1. NH3 adsorbed on Rh(111) precovered with 3.0 CH2CHCH2 per nm², 1.01 nm² cell: rev-vdW-DF2 net charge of the adsorbed species by Bader analysis 0.18 e, adsorption-induced work function change -0.41 eV, wavenumber of the stiffest harmonic adsorbate mode 3456 cm⁻¹
2. C atom adsorbed on Ru(0001) at a F precoverage of 11.8 nm⁻², in-plane cell area 1.02 nm²: rev-vdW-DF2 net charge of the adsorbed species by Bader analysis -0.47 e, adsorption-induced work function change 0.12 eV, wavenumber of the stiffest harmonic adsorbate mode 567 cm⁻¹
3. Ta(HN(CH3)2)(N(CH3)2)N adsorbed on N-terminated ε-TaN(10-11): rev-vdW-DF2 net charge of the adsorbed species by Bader analysis -0.48 e, work function shift on adsorption at 1 adsorbate per 1.12 nm² -1.26 eV, wavenumber of the stiffest harmonic adsorbate mode 3087 cm⁻¹
4. O adatom on Mo(110) precovered with 8.0 O atoms per nm², in-plane cell area 1.12 nm²: rev-vdW-DF2 net charge of the adsorbed species by Bader analysis -1.03 e, adsorption-induced work function change 0.15 eV, wavenumber of the stiffest harmonic adsorbate mode 509 cm⁻¹
5. N2H4 adsorbed on F-precovered Ir(111) with 11.6 F atoms per nm², in-plane cell area 1.03 nm²: rev-vdW-DF2 net charge of the adsorbed species by Bader analysis 0.60 e, adsorption-induced work function change -1.22 eV, wavenumber of the stiffest harmonic adsorbate mode 3339 cm⁻¹
6. CHF3 adsorbed on amorphous Al2O3 with 7.2 F per nm², coverage 0.90 per nm², intact: r2SCAN+rVV10 (remark: one small patch, and a learned potential made the glass; the surface is metastable, as it has a lower form) net charge of the adsorbed species by Bader partitioning 0.00 e, vacuum level shift upon adsorption -0.32 eV
7. SiH2F adsorbed on NiSi(111) exposing both Ni and Si atoms: rev-vdW-DF2 net charge of the adsorbed species by Bader analysis -0.01 e, work function shift on adsorption at 1 adsorbate per 1.16 nm² 0.08 eV, wavenumber of the stiffest harmonic adsorbate mode 2155 cm⁻¹
8. RuCp2 adsorbed on Si(111), with one H on each top Si atom, coverage 0.87 per nm², intact: r2SCAN+rVV10 net charge of the adsorbed species by Bader partitioning 0.00 e, vacuum level shift upon adsorption -0.17 eV
9. Hf(OtBu)4 adsorbed on TiN(111), with a full layer of O in the places of the next N, coverage 0.68 per nm², intact: r2SCAN+rVV10 (remark: an idealized termination; a bond of the surface opens) net charge of the adsorbed species by Bader partitioning 0.18 e, work function change upon adsorption -2.32 eV
10. AlH(CH2CHCH2) adsorbed on RhAl(110) exposing both Al and Rh atoms: rev-vdW-DF2 net charge of the adsorbed species by Bader analysis 0.86 e, work function shift on adsorption at 1 adsorbate per 1.01 nm² -0.53 eV, wavenumber of the stiffest harmonic adsorbate mode 3132 cm⁻¹
11. O3 adsorbed on bare β-Si3N4(0001), coverage 0.67 per nm², intact: r2SCAN+rVV10 (remark: the surface is metastable, as it has a lower form; at best metastable, as a reacted form is lower in r2SCAN+rVV10) net charge of the adsorbed species by Bader partitioning -1.63 e, vacuum level shift upon adsorption 0.30 eV, adsorbate magnetic moment, Hirshfeld spin analysis, magnitude 0.12 Bohr magnetons
12. SiHBr surface species on a NbSi2(10-12) slab with silicon termination: rev-vdW-DF2 net charge of the adsorbed species by Bader analysis -0.41 e, work function shift on adsorption at 1 adsorbate per 1.53 nm² 0.05 eV, wavenumber of the stiffest harmonic adsorbate mode 1405 cm⁻¹
13. AlCl3 + bare siloxane-terminated α-quartz SiO2(0001) system, molecularly adsorbed at 0.70 per nm²: r2SCAN+rVV10 net charge of the adsorbed species by Bader partitioning 0.03 e, vacuum level shift upon adsorption 0.84 eV
14. C2H2 adsorption complex on clean W(110), molecularly adsorbed at 0.88 per nm²: r2SCAN+rVV10 (remark: some Bader basins are ill defined) net charge of the adsorbed species by Bader partitioning -1.33 e
15. cyclo-CH2CH2CHCHCH_ads at the Pt(111) surface: rev-vdW-DF2 net charge of the adsorbed species by Bader analysis 0.13 e, work function shift on adsorption at 1 adsorbate per 1.29 nm² -0.84 eV, wavenumber of the stiffest harmonic adsorbate mode 3006 cm⁻¹
16. HBr over fluorinated m-HfO2(001) (7.6 F_br per nm²), molecularly adsorbed at 0.95 per nm²: r2SCAN+rVV10 (remark: one of several forms of this termination; the surface is metastable, as it has a lower form; at best metastable, as a reacted form is lower in r2SCAN+rVV10) net charge of the adsorbed species by Bader partitioning 0.07 e, vacuum level shift upon adsorption -0.39 eV